First-principles data

| Compound | Case | Functional | Remark | Result |
|---|---|---|---|---|
| the gas-phase ligand exchange RuHF4 + AlH3 → RuH2F3 + AlH2F | - | PW6B95-D3(BJ)//ωB97X-D3(BJ) (ωB97X-V for some structures) | not checked against measurements; the saddle lies below the separated products; part of the path wasn't followed, so the barrier may be higher | transition-state enthalpy at 298 K (relative to the separated reactants, quartet path) -141.5 kJ/mol |
| the gas-phase silylation Ta(N(CH3)2)5 + SiH2Cl2 → Ta(N(CH3)2)4(SiHCl2) + HN(CH3)2 | - | ωB97M-V//ωB97X-D3(BJ) | not checked against measurements | transition-state enthalpy at 298 K (relative to the separated reactants, singlet path, step 1 of 2) 69.3 kJ/mol |
| the gas-phase oxidative addition RhCl(CO) + SiHCl3 → RhH(SiCl3)Cl(CO) | - | ωB97M-V//ωB97X-D3(BJ) | this method missed its lab check on activation energies | transition-state enthalpy at 298 K (relative to the separated reactants, triplet path, step 2 of 2) 68.4 kJ/mol |
| gas-phase ligand-exchange reaction BBr<sub>3</sub> + BCl<sub>3</sub> → BBr<sub>2</sub>Cl + BBrCl<sub>2</sub> | - | PW6B95-D3(BJ)//ωB97X-D3(BJ) | not checked against measurements | transition-state enthalpy at 298 K (relative to the separated reactants, singlet path, step 2 of 2) 60.1 kJ/mol |
| gas-phase ligand-exchange reaction BBr<sub>3</sub> + TiCl<sub>4</sub> → BBr<sub>2</sub>Cl + TiBrCl<sub>3</sub> | - | PW6B95-D3(BJ)//ωB97X-D3(BJ) | not checked against measurements | transition-state enthalpy at 298 K (relative to the separated reactants, singlet path, step 2 of 2) 19.9 kJ/mol |
| the gas-phase ligand exchange NiH(tmeda)Cl + BH3 → NiH2(tmeda) + BH2Cl | tmeda: tetramethylethylenediamine | ωB97M-V//ωB97X-D3(BJ) | not checked against measurements; a ground state's spin is unsure | transition-state enthalpy at 298 K (relative to the separated reactants, triplet path, step 1 of 2) -5.5 kJ/mol |
| gas-phase addition reaction between Ta((CH<sub>3</sub>)<sub>3</sub>CN)(N(CH<sub>3</sub>)<sub>2</sub>)3 and BCl<sub>3</sub> that gives Ta(BCl<sub>2</sub>NC(CH<sub>3</sub>)<sub>3</sub>)(N(CH<sub>3</sub>)<sub>2</sub>)3Cl | - | PW6B95-D3(BJ)//ωB97X-D3(BJ) | not checked against measurements; a lower saddle may exist | transition-state enthalpy at 298 K (relative to the separated reactants, singlet path, step 2 of 2) -123.6 kJ/mol |
| gas-phase ligand-exchange reaction RhF<sub>6</sub> + SiCl<sub>4</sub> → RhClF<sub>5</sub> + SiCl<sub>3</sub>F | - | PW6B95-D3(BJ)//ωB97X-D3(BJ) | not checked against measurements | transition-state enthalpy at 298 K (relative to the separated reactants, quartet path, step 2 of 2) -60.1 kJ/mol |
| IrCl3 + SiH2Cl2 → Ir(SiHCl2)Cl2 + HCl (silylation, gas phase) | - | PBE0-D3(BJ)//ωB97X-D3(BJ) | not checked against measurements; strong spin-orbit coupling is left out | transition-state enthalpy at 298 K (relative to the separated reactants, triplet path, step 1 of 2) -99.9 kJ/mol |
| gas-phase ligand-exchange reaction InCl<sub>3</sub> + BBr<sub>3</sub> → InBrCl<sub>2</sub> + BBr<sub>2</sub>Cl | - | CCSD(T)//ωB97X-D3(BJ) | not checked against measurements; its basis overbinds saddles with such heavy atoms, so the barrier is probably too low | transition-state enthalpy at 298 K (relative to the separated reactants, singlet path, step 2 of 2) -39.4 kJ/mol |
| gas-phase ligand-exchange reaction MoBr<sub>4</sub> + Al(CH<sub>3</sub>)<sub>3</sub> → Mo(CH<sub>3</sub>)Br<sub>3</sub> + Al(CH<sub>3</sub>)<sub>2</sub>Br | - | PBE0-D3(BJ)//ωB97X-D3(BJ) (ωB97X-V for some structures) | not checked against measurements; one step's saddle wasn't found in DFT | transition-state enthalpy at 298 K (relative to the separated reactants, triplet path, step 2 of 2) -77.0 kJ/mol |
| gas-phase ligand-exchange reaction MoO<sub>2</sub>F<sub>2</sub> + TiCl<sub>4</sub> → MoO<sub>2</sub>ClF + TiCl<sub>3</sub>F | - | PW6B95-D3(BJ)//ωB97X-D3(BJ) | not checked against measurements; DFT didn't confirm the whole path; a lower saddle may exist | transition-state enthalpy at 298 K (relative to the separated reactants, singlet path, step 2 of 2) -20.4 kJ/mol |